First-principles data

Formula	Case	Functional	Remark	Result
a-In–Ga–Zn–O with cation ratio In:Ga:Zn = 5:1:6	hydroxyl's O at interstitial H (charge +1)	r²SCAN with half a core hole	such values missed their lab check; a learned potential made the glass; some sites aren't minima in HSE06; some sites include a lasting rearrangement of the glass	O K-edge XAS centroid shift std. dev. (1σ, 30 sites) 0.23 eV; O K-edge absorption centroid shift relative to the same atom without the defect, averaged over the 11 sites coordinated by 2 In and 1 Zn 1.42 eV; O K-edge XANES centre-of-gravity shift relative to the defect-free host at the same atom, averaged over the 7 sites coordinated by 3 In 1.58 eV; O K-edge absorption centroid shift relative to the same atom without the defect, averaged over the 8 sites coordinated by 1 In and 2 Zn 1.41 eV
a-In–Ga–Zn–O with cation ratio In:Ga:Zn = 3:1:1	O atom (of those within 4 Å) whose 1s level changes most at an O vacancy (charge 0)	r²SCAN with a full core hole	such values missed their lab check; a learned potential made the glass; some sites may ionize in a larger cell; some sites aren't minima in HSE06; some sites include a lasting rearrangement of the glass	O K-edge XAS centroid shift std. dev. (1σ, 31 sites) 0.21 eV; O K-edge absorption centroid shift relative to the same atom without the defect, averaged over the 3 sites coordinated by 2 In and 1 Ga 0.09 eV; site-matched ΔEc of the O K edge relative to the pristine host, averaged over 3 sites bonded to 2 In, 1 Ga and 1 Zn -0.13 eV; O K-edge XANES centre-of-gravity shift relative to the defect-free host at the same atom, averaged over the 6 sites coordinated by 3 In -0.13 eV; O K-edge absorption centroid shift relative to the same atom without the defect, averaged over the 4 sites coordinated by 3 In and 1 Ga -0.24 eV; site-matched ΔEc of the O K edge relative to the pristine host, averaged over 3 sites bonded to 1 In, 1 Ga and 2 Zn -0.03 eV